Simulation summary

| Crystal | Symmetry | System | Method | Remark | Net moment [μB/atom] |
|---|---|---|---|---|---|
| Ga3CoTi2 | #194 | - | GGA-PBEsol | - | 0.30 |
| FeMnNi2 | #123 | - | DFT-LDA | - | 1.05 |
| TiNb2Ga2 | - | (100) film, about 14 Å thick (on the ordered crystal's own axes), with In for the outermost Ga | r²SCAN | - | 0.20 |
| FeCo5 | P-62m | (10-10) surface, 7.4 Å film | GGA-PBEsol | - | 1.86 |
| Mn2SSe2 | #166 | 2D sheet, 2 layers | r2SCAN+rVV10 | - | 1.60 |
| TlCdCrCl6 | P312 | (11-20) surface, 13.0 Å film | EV93 | - | 0.33 |
| SnVHfS6 | #8 | - | HSE06+D3(BJ) | - | 0.11 |
| SnVS4 | #12 | 2D sheet, 2 layers | r2SCAN+D3(BJ) | - | 0.15 |
| Fe3N2 | #62 | (001) surface plane, 22.0 Å film | AM05 | - | 1.33 |
| Mn2CrSrF8 | #65 | (010) surface plane, 11.1 Å film | GGA-PBEsol | not the ground state | 1.17 |
| Fe4NiAl5 | P4/mmm | (110) surface, 6.1 Å film | GGA-PBEsol | - | 0.60 |
| BiPdGd | - | (110) slab, about 12 Å thick, with La for the outermost Gd | r²SCAN | - | 1.41 |
| AgPd8Fe2 | - | (100) slab, about 13 Å thick (on the ordered crystal's own axes), with Mn for the outermost Fe | r²SCAN | - | 0.89 |
| PdCrP | #189 | (10-10) surface plane, 5.5 Å film | rev-vdW-DF2+SOC | - | 1.09 |
| α″-Fe8N | - | (101) surface plane, 8.3 Å film | r²SCAN | - | 2.47 |
| NbVO4 | #60 | (010) surface plane, 5.7 Å film | r²SCAN | - | 0.33 |
| EuCaPBr | #10 | - | HSE12 | - | 1.75 |
| NiPdCo6 | #156 | (11-20) surface plane, 5.0 Å film | r²SCAN | - | 1.58 |
| Co3CuNi4 | P2/m | - | r²SCAN | - | 1.02 |
| Au2Ho | #139 | (001) surface plane, 4.5 Å film | PBEsol+U | - | 1.14 |
| MnSrSi | #129 | (100) surface plane, 7.9 Å film | HSE | - | 0.99 |
| HfZrVTeSe5 | P1 | - | HSE06+D3(BJ) | - | 0.14 |
| Mn5Nb4Zr | #123 | (110) surface plane, 8.6 Å film | MS-PBEl | - | 0.44 |
| Al2IrCr | #225 | (110) surface plane, 4.2 Å film | r²SCAN | - | 1.09 |